Co6 Fe1 (C2/m), Ta as a dilute alloying solute by r2SCAN -> tantalum heat of solution 0.44 eV, Ta dissolution enthalpy under solute-saturated conditions 0.86 eV, volume change per Ta solute atom 6.5 Å³
P2 Sc1 Zr1 (R-3m) by r2SCAN -> ΔE_f -1.63 eV/atom
As2 Mg1 O8 Sn1 (C2/m) by HSE06 -> theoretical direct band gap 3.70 eV
TiBr4 (P21/c) by r²SCAN+rVV10 -> shear modulus 5 GPa, tensile modulus 13 GPa
F2 Ni1 O6 S2 (P-3) by r²SCAN+U -> sliding energy barrier 1.75 meV Å⁻², interlayer sliding barrier (at the harder gap if there are two) 1.75 meV Å⁻²
Ta3 Te2 (I4/mmm) by r²SCAN+D4 -> elongation of the Wulff shape 1, flatness of the Wulff construction 5.09, area fraction of the dominant facet family in the Wulff shape 70 %, average surface energy of the equilibrium crystal shape 0.43 J/m^2, E_f of a 5 nm nanoparticle -0.172 eV/atom, degree of sphericity of the equilibrium crystal habit 0.62
Fe3 Pb2(10-11) surface (R-3m) by r2SCAN -> work function 4.17 eV
Ag1 Rh2 Zn3 (Cmmm) by r²SCAN+rVV10 -> ΔE_f -0.37 eV/atom